| compound | space group | system | method | electron effective mass m* [mₑ] |
|---|---|---|---|---|
| ordered ZnS<sub>0.25</sub>Se<sub>0.5</sub>Te<sub>0.25</sub> | #38 | - | DFT (LDA) | 0.10 |
| ordered Sc<sub>0.875</sub>In<sub>0.125</sub>N | #12 | - | DFT (PBE) | 0.33 |
| ordered Hf<sub>0.5</sub>Ti<sub>0.5</sub>O<sub>2</sub> | #119 | under biaxial strain of +1% in the (110) plane | SCAN | 0.83 |
| ordered AlP<sub>0.25</sub>As<sub>0.75</sub> | #25 | - | DFT (r2SCAN) | 0.30 |
| Pb2CaI6 | P3m1 | - | PBE+D3(BJ) | 0.35 |
| ordered CsCd<sub>0.5</sub>Hg<sub>0.5</sub>Cl<sub>3</sub> | #225 | - | PBE+SOC | 0.19 |
| ordered Li<sub>6</sub>W<sub>0.5</sub>Mo<sub>0.5</sub>N<sub>4</sub> | #115 | - | DFT (PBEsol) | 2.71 |
| ZnPbO2 | P4mm | -3% uniaxial strain along [100], other dimensions held | rev-vdW-DF2 | 0.59 |
| anti-Ruddlesden–Popper Ca4As2O | I4/mmm | -1% uniaxial strain along [001] | PBE+D3 | 0.26 |
| ordered W<sub>0.5</sub>Mo<sub>0.5</sub>SSe | #6 | under biaxial strain of +1.5% in the (001) plane | PBE+D3(BJ) | 0.69 |
| MgGa<sub>2</sub>Se<sub>4</sub> (magnesium gallium selenide) | #121 | - | DFT (PBE) | 0.14 |
| PbHfO<sub>2</sub>S | #123 | - | optB86b-vdW | 0.18 |